bare cubic TaN(100), distorted, F atom (bonded to Ta of the surface; F-surface Ta 1.88 Å) of reacted hexafluorobutadiene (split into C4F2 (on N and Ta) and 4 × F (on Ta)), coverage 0.65 per nm²; PBEsol ΔSCF on r2SCAN+rVV10 geometries (remark: its lab check passed, but had no case like this; the thin slab distorts; the surface is metastable, as it has a lower form; the slab is probably too thin, so it may be 0.4 eV off; other products may be lower); F 1s core-level binding energy relative to E_F (calibrated against one experimental peak) 684.61 eV